DFT results

Q: What does GFN1-xTB (tight binding) give for AlB3N4 (Pm)?
A: The m_e* is 0.59 m0.